DFT results

r2SCAN+rVV10 gives SiH3(NiPr2) on an otherwise clean Mo(110) surface (molecularly adsorbed at 0.89 per nm²) (remark: at best metastable, as a reacted form is lower in r2SCAN+rVV10) a Bader charge on the adsorbate (net, positive for electron loss) of -0.72 e and a ΔWF on adsorption of -1.16 eV.

rev-vdW-DF2 gives the RuO(CH3)F3 adsorbate on Ru(0001) a Bader charge on the adsorbate (net) of -1.59 e, an adsorption-induced work function change at a coverage of one adsorbate per 1.02 nm² of 0.73 eV and a highest adsorbate normal-mode frequency (harmonic approximation) of 3028 cm^-1.